At the r2SCAN level, F at the (10-13)[1-210] symmetric tilt grain boundary in hcp Ru (substituting on the most open Ru site, one solute atom per 0.67 nm²) (remark: this method missed its lab check) shows an E_seg relative to a substitutional site in bulk Ru (negative if bound) of -0.82 eV.

At the r2SCAN level, S at the coincidence boundary between Ru (0001) and WC-prototype TaN (0001) terminated by Ta (Ru-site substitutional solute 3.3 Å off the interface plane, 1 solute per 1.01 nm², 16:13 surface-cell ratio, 13.9° in-plane rotation, TaN under 2.2% and 2.2% strain) (remark: not checked against measurements; an idealized interface, with no sites tried inside the TaN) shows an E_seg relative to a substitutional site in bulk Ru (negative if bound) of -0.75 eV.

At the PBEsol level, Pd at the Ru(0001)/bcc Ta(110) coincidence interface (1 solute per 0.76 nm², 6:5 surface unit cell match, twist angle 19.5°, Ta strain 0.2% and -1.8%) (remark: not checked against measurements; an idealized interface, with no sites tried inside the Ta) shows a ΔE_seg for the most stable segregation site, bulk Ru substitutional reference (negative = attractive) of -0.50 eV.

According to r2SCAN, V at the coincidence interface of Ru(0001) with Ti-terminated TiN(111) (substituting on the most compressed Ru site, one solute atom per 1.01 nm², matched at 16:13 surface cells, rotated by 13.9°, TiN strained by 0.3% and 0.3%) (remark: not checked against measurements; an idealized interface, with no sites tried inside the TiN) has an E_seg relative to a substitutional site in bulk Ru (negative if bound) of -0.07 eV.

At the r2SCAN level, chromium at the coincidence interface joining Ru(0001) to β-Si₃N₄(0001) (substituting on the most open Ru site, one solute atom per 1.58 nm², matched at 25:3 surface cells, rotated by 30°, Si₃N₄ strained by 2.6% and 2.6%) (remark: not checked against measurements; an idealized interface, with no sites tried inside the Si3N4) shows an E_seg relative to a substitutional site in bulk Ru (negative if bound) of -0.44 eV.

At the r2SCAN level, interfacial Mg at coincident Ru(0001)/w-AlN(0001̄) (N-terminated) (on the most strongly compressed Ru site, 0.76 nm²/solute, 4:3 matched surface cells, rotated 30°, AlN strained by 0.5%/0.5%) (remark: not checked against measurements; an idealized interface, with no sites tried inside the AlN) shows an E_seg relative to a substitutional site in bulk Ru (negative if bound) of 0.40 eV.

At the r2SCAN level, Cl at the Ru(0001)/Ti(0001) coincidence interface (substituted for Ru at a distance of 0.4 Å from the interface, solute areal density 1/(1.01 nm²), lattice-matched with 16:13 surface cells at a relative rotation of 13.9°, Ti lattice strained 2.2% and 2.2%) (remark: not checked against measurements; an idealized interface, with no sites tried inside the Ti; a lower structure may exist; a lower, rearranged form isn't counted) shows an E_seg relative to a substitutional site in bulk Ru (negative if bound) of -1.86 eV.

At the r2SCAN level, Ni segregated to the coincidence interface between Ru(0001) and O-terminated alpha-quartz SiO₂(0001) (substituting on the most open Ru site, one solute atom per 0.82 nm², matched at 13:4 surface cells, rotated by 13.9°, SiO₂ strained by -0.9% and -0.9%) (remark: not checked against measurements; an idealized interface, with no sites tried inside the SiO2) shows an E_seg relative to a substitutional site in bulk Ru (negative if bound) of -0.51 eV.